Simulation summary

* gaseous BaH⁺, singlet, cation of: barium monohydride: ωB97X-D3(BJ) Ba–H interatomic distance 2.116 Å